Calculated properties

Task: estimate the r2SCAN and HSE06 result for BaCu2(TeO3)2Cl2 (P2_1).
Answer: ε_s 10